{"formula": "diamond (carbon)", "case": "substitutional O (O_C), charge -2", "xc": "PBEsol (partly with r²SCAN force constants) + T-matrix", "remark": "not checked against measurements; from a small supercell, whose images affect the defect strongly", "resonance frequency for phonon scattering [THz]": 7.7}
{"formula": "β-Si3N4(0001), surface coverage 6.0 NH2 nm⁻² and 6.0 NH nm⁻²", "case": "reaction N-H* + SiMe3(NEt2) → N-SiMe3* + HNEt2 (first ligand exchange), 1.50 nm² cell", "xc": "HSE06-D3(BJ)//r²SCAN+rVV10", "remark": "r2SCAN+rVV10 missed its lab check on barriers; a higher saddle may lie on the way", "energy barrier measured from the adsorbed state [eV]": 1.80, "transition state energy with respect to the isolated reactants [eV]": 1.12}